{"compound": "gaseous Ti(OtBu)4", "system": "name: tetrakis(tert-butoxo)titanium", "method": "ωB97X-D3(BJ)", "net Hirshfeld charge on the Ti atom [e]": 0.59, "least positive Hirshfeld charge on one tert-butoxo ligand [e]": -0.16, "most positive Hirshfeld charge on one tert-butoxo ligand [e]": -0.14}